Q: What does r2SCAN molecular dynamics give for the recoil ejection of SiH3 from the surface of Si(110) with one H on every top Si atom and 6.4 per nm² of further H added (SiH3 group with 1 Si–Si back-bond and its Si at 1.36 Å below the outermost atom, launched as a whole with 5.11 eV along the outward normal, 1.25 nm² surface cell, T = 0 K, single trajectory)?
A: The kinetic energy of the SiH3 along the normal (at 9.19 fs) is 4.60 eV, the kinetic energy of the SiH3 along the normal (at 19.71 fs) is 3.58 eV, the kinetic energy of the SiH3 along the normal (at 31.65 fs) is 2.57 eV, the kinetic energy of the SiH3 along the normal (at 44.49 fs) is 1.76 eV, the kinetic energy of the SiH3 along the normal (at 62.03 fs) is 1.09 eV and the kinetic energy of the SiH3 along the normal (at 84.03 fs) is 0.70 eV.